Simulation summary

SbAsO3 in P2_1/c was studied in r2SCAN+rVV10, where its shear elastic modulus equals 10 GPa and its elastic modulus (E) equals 25 GPa.
A (01-11)-oriented surface of Lu2O2S (lutetium oxysulfide) in P-3m1 was studied in r2SCAN meta-GGA, where its E_surf equals 0.9 J/m2.
SrCrO4 in Ia-3d was studied in HSE06 hybrid DFT, where its calculated direct band gap equals 4.12 eV.
A (0001)-oriented surface of Ta3Au2C2 in R-3m (slab: large) was studied in RPBE, where its energy of adsorption of CO (GGA-RPBE) equals -0.43 eV.